Task: estimate the r2SCAN meta-GGA result for the (001) face of CrAg8 (I4/mmm) (6.1 Å thick film).
Answer: specific surface energy 1.07 J m-2